First-principles data

Task: estimate the r²SCAN result for an added chlorine atom in amorphous Ta50N32O18 (in one cell, at the most stable site, with nearby atoms Ta 2.56, Ta 2.58, O 2.78, O 2.90, O 2.91, Ta 3.13 Å away) (remark: a most stable site has a host atom moved to another place, and a lower one may have been missed; a learned potential made the glass).
Answer: vibrational frequency of Cl in the fixed host (lowest of three modes) 142 cm⁻¹, vibrational frequency of Cl in the fixed host (middle of three modes) 224 cm⁻¹ and vibrational frequency of Cl in the fixed host (highest of three modes) 280 cm⁻¹

Q: What does rev-vdW-DF2 give for atomic Cl on the Ta(110) surface (1.6 Cl atoms/nm², most stable site)?
A: The vibrational frequency of Cl in the fixed host (lowest of three modes) is 97 cm⁻¹, the vibrational frequency of Cl in the fixed host (middle of three modes) is 161 cm⁻¹ and the vibrational frequency of Cl in the fixed host (highest of three modes) is 236 cm⁻¹.